DFT results

| formula | system | theory | remark | result |
|---|---|---|---|---|
| wurtzite AlN with O replacing N at the 180° domain wall on (21-30) | IDB* kinked at intervals of 2½ cells, wall step carried by those kinks, +2% equibiaxial strain normal to P, charge +1, areal defect density on the wall of 1 per 82 Å² | PBEsol on r²SCAN+rVV10 geometries | not checked against measurements; uncorrected for its images' field, which can attract the wall | binding energy to the wall (positive if they attract) 0.117 eV; size of its energy difference between the two domains 0.000 eV |
| OH-terminated amorphous SiO2 (4.1 OH nm⁻²) | reaction O-H* + Ru(tmm)(CO)3 → O-Ru(CO)3(tmm·H)* (Ru(tmm)(CO)3 = tricarbonyl(trimethylenemethane)ruthenium) at a full inhibitor layer of pivalic acid (bound by tBuCOOH + OH* → C5H9O2* + H2O; 2.8 per nm²), surface cell area 1.45 nm², p = 10 Pa | transition-state theory on r²SCAN+rVV10 | not checked against measurements; one patch of a glass that a learned potential made; the product can fall back, so it assumes a further step that takes 1 s; the slab has a lower form; with estimated vibrations | log10 of the net rate per site in s⁻¹, ignoring competing reactions (150 °C) -22.2; log10 of the net rate per site in s⁻¹, ignoring competing reactions (250 °C) -19.0; log10 of the net rate per site in s⁻¹, ignoring competing reactions (350 °C) -18.2 |
| amorphous In-Ga-O with In:Ga = 3:1 | O atom (bonded to 2 In and 1 Ga; 3.38 Å from the defect) at interstitial H (charge -1; as H on metal; nearest metals In at 1.8 Å, In at 2.0 Å, Ga at 2.8 Å, In at 3.0 Å and Ga at 3.1 Å) | r2SCAN | not checked against measurements; a learned potential made the glass; usually not the lowest form at this charge; without the cell's charged background, about 0.2 eV higher per unit of positive charge; with the core hole its sign may differ | initial-state O 1s binding-energy shift (relative to its element's mean in the defect-free film) -0.10 eV; initial-state O 1s binding-energy shift (relative to the same atom without the defect) -0.31 eV |
| Ru(0001), with a full layer of H in fcc hollows | surface Ru atom (bonded to 2 H and 9 Ru, and to O of the adsorbate; level with the adsorbate-free surface's top heavy atom; one of 3 alike) beside intact adsorbed O2, coverage 0.99 per nm² | r²SCAN ΔSCF on r²SCAN+rVV10 geometries | at best metastable, as a reacted form is lower; a bond of the surface opens | core-level Ru 3d5/2 binding energy (from the Fermi level, calibrated to one measured line) 279.97 eV; core-level Ru 3d5/2 binding-energy shift (relative to the substrate's own line) -0.02 eV; initial-state part of the Ru 3d5/2 shift (relative to the substrate's own line) 0.01 eV; final-state (screening) part of the Ru 3d5/2 shift (relative to the substrate's own line) -0.03 eV |
| otherwise H-covered Si(001)-(2×1) with SB steps (rebonded) | reaction GeH3SiH3(g) → GeH3* + SiH3* (dissociative adsorption) at two neighbouring rebonded atoms at a step's foot (bare Si and bare Si), A = 4.73 nm² per surface cell | rev-vdW-DF2//r²SCAN+rVV10 | r2SCAN+rVV10 missed its lab check on barriers | activation barrier (from the adsorbed state) 0.23 eV; transition-state energy (relative to the separated reactants) -0.44 eV; overall barrier (largest rise from any state to a later one) 0.23 eV |
| Rh(CH2CHCH2)(CO)2 on the mixed aluminum/rhodium-terminated RhAl (110) surface | - | rev-vdW-DF2 | - | shortest bond from adsorbate Rh to surface Al 2.44 Å; shortest bond from adsorbate Rh to surface Rh 2.79 Å; shortest bond from adsorbate C to surface Rh 1.97 Å; longest Rh-C bond length within the adsorbate 2.19 Å; C-C bond length within the adsorbate 1.41 Å; C-O bond length within the adsorbate 1.18 Å |
| amorphous Ga-Zn-O with Ga:Zn = 1:2 | Ga atom (bonded to 4 O; 3.93 Å from the defect) at an O vacancy holding two H (charge 0; as two H on metals; the missing O was bonded to 1 Ga and 3 Zn; nearest metals Zn at 1.6 Å, Ga at 1.9 Å, Zn at 1.9 Å, Zn at 3.0 Å and Zn at 3.2 Å) | HSE06 on r²SCAN geometries | such values missed their lab check; a learned potential made the glass | quadrupole coupling C_Q of ⁷¹Ga 31.2 MHz |
| rearranged fluorinated (-111)-oriented monoclinic ZrO2 surface with F, after adsorption of 3.0 × 10¹⁴ HF molecules/cm² | surface area of 1.33 nm² per cell | r²SCAN+rVV10 | a rebuilt layer, which a real surface needn't reach | mean Bader charge before the modification (surface O bonded to 1 H of the added atoms) -1.27 e; mean Bader charge after the modification (surface O bonded to 1 H of the added atoms) -1.31 e; mean length of the intact back bonds to Zr before the modification (surface O bonded to 1 H of the added atoms) 2.093 Å; mean length of the intact back bonds to Zr after the modification (surface O bonded to 1 H of the added atoms) 2.218 Å |